When a sheet of LiAlBr4 (on the lattice of LiAlCl4) is calculated with GGA-PBE, the ionization potential (IP) is 6.34 eV. We ran GGA-PBEsol on a 2D form of Sc$_2$SeTe$_2$ (uniaxial ΔL/L$_0$ = +2.4% along the in-plane direction orthogonal to a shortest lattice vector) and found that its ionization potential (IP) is 5.31 eV. We ran GGA-PBE on a 2D form of Mg$_2$SiSe$_6$S (strained -1.5% along both in-plane axes) (remark: doubtful: the cells may differ in a second way, such as a distortion that only some of them made, so their differences needn't come from the stated change) and found that its ionization potential (IP) is 5.93 eV. We ran GGA-PBEsol on a 2D form of WSeTe (uniaxial strain of +1% parallel to the shortest primitive vector) and found that its ionization potential (IP) is 4.87 eV. When a 2D form of CoCl$_2$ (+1.5% uniaxial strain along the shortest lattice vector, other dimensions fixed) is calculated with PW91, the ionization potential (IP) is 6.31 eV. When a 2D form of BiI$_3$ is calculated with GGA-PBE, the ionization potential (IP) is 6.60 eV. When a sheet of GeSe (+3% biaxial strain in its plane) is calculated with r²SCAN, the ionization potential (IP) is 5.13 eV. We ran GGA-PBE on a sheet of MoTe2 and found that its ionization potential (IP) is 4.84 eV. We ran GGA-PBEsol on a 2D form of ScInNb$_2$S$_4$Se$_4$ (strained +4% along both in-plane axes) (remark: doubtful) and found that its ionization potential (IP) is 5.66 eV. We ran HSE06@PBE on a 2D form of Bi$_2$Te$_2$Se (strained +0.75% along both in-plane axes) (remark: doubtful: the step to a band edge, which was taken from another method's bands, may not hold here) and found that its ionization potential (IP) is 5.66 eV. We ran DFT-LDA on a sheet of MoS2 (+1% uniaxial strain along a shortest lattice vector, other dimensions held) and found that its ionization potential (IP) is 6.00 eV. When a 2D form of WS$_2$ (uniaxial strain of +1.5% parallel to the shortest primitive vector) is calculated with GGA-PBE, the ionization potential (IP) is 5.69 eV. We ran GGA-PBEsol on a sheet of BiInSe2Te (+0.5% biaxial strain in its plane) (remark: doubtful) and found that its ionization potential (IP) is 5.76 eV. When a 2D form of ScSnSbSe$_4$ is calculated with DFT-LDA (remark: doubtful), the ionization potential (IP) is 4.88 eV. When a 2D form of PtS$_2$ (lattice parameters set to PtSe$_2$ values) is calculated with GGA-PBEsol, the ionization potential (IP) is 6.22 eV. We ran vdW-DF-cx on a 2D form of SnO (strained +1% along both in-plane axes) and found that its ionization potential (IP) is 5.53 eV. We ran r²SCAN on a 2D form of GaTe (strained +3% along both in-plane axes) and found that its ionization potential (IP) is 5.45 eV. We ran r2SCAN+D3(BJ) on a 2D form of ordered In$_{0.75}$Ga$_{0.25}$Te and found that its ionization potential (IP) is 5.66 eV. We ran GGA-PBE on a 2D slab of GeBiSbTe₄ (biaxial strain ε∥ = -1%) (remark: doubtful) and found that its ionization potential (IP) is 4.60 eV. When a 2D form of Bi$_2$OSe$_2$ (lattice parameters set to Bi$_2$OS$_2$ values) is calculated with GGA-PBEsol, the ionization potential (IP) is 5.27 eV. We ran GGA-PBE on a 2D form of ordered In$_{0.5}$Ga$_{0.5}$S (lattice parameters set to InGaSe$_2$ values) and found that its ionization potential (IP) is 6.09 eV. When a 2D form of AlBSb$_2$ is calculated with HSE06@PBE, the ionization potential (IP) is 5.05 eV. When a 2D form of PbCl$_2$ (uniaxial strain of +0.5% parallel to the shortest primitive vector) is calculated with GGA-PBEsol, the ionization potential (IP) is 7.26 eV. We ran revPBE on a 2D form of GeSb$_2$SeTe$_3$ (remark: doubtful) and found that its ionization potential (IP) is 5.69 eV.